DFT results

At the r²SCAN+D3(BJ) level, substitutional cobalt on the nickel site in O1-nickel dioxide (P3̄m1) (sublattice concentration 1/18) shows a ΔE_sub of -0.4 eV.
According to GGA-PBEsol, PuSbTe (P4/nmm) has a volume per atom of 27 Å3/atom.
According to OFR2, substitutional indium on the molybdenum site in Al₅Mo (R3̄c) (sublattice concentration 1/8) (remark: doubtful: it includes the strain energy of another functional's geometry) has a ΔE_sub of 3.7 eV.
According to rev-vdW-DF2, a neutral silicon vacancy defect (site 3 of 7) in Sn₅Si₇ (Pmm2) (24-atom cell, Sn-rich growth conditions) (remark: doubtful: it includes the strain energy of another functional's geometry) has an E_form of 2.1 eV.
According to r²SCAN+SOC, a neutral calcium vacancy defect (8-fold site) in Pt₄YCa₃ (I4/mmm) (32-atom simulation cell, with respect to the elemental phases) (remark: doubtful: it includes the strain energy of another functional's geometry) has an E_form of 3.3 eV.
At the rev-vdW-DF2 level, a neutral Mg vacancy (next to 6 Mg, 2 Y and 4 Zn) in Mg7YZn5 (Cm) (26-atom cell, from the pure elements) (remark: doubtful: it includes the strain energy of another functional's geometry) shows an E_form of 0.6 eV.
At the GGA-PBEsol level, a (110)-oriented surface of Al₃Sc₂La (P4/mmm) (7.3 Å slab) shows a D(E) averaged from about 0.2 eV below to about 0.2 eV above EF of 1.054 states/eV per atom.
At the rev-vdW-DF2 level, a sheet of WMoTe4 (Pmn21) (2 layers) shows a workfunction of 4.7 eV.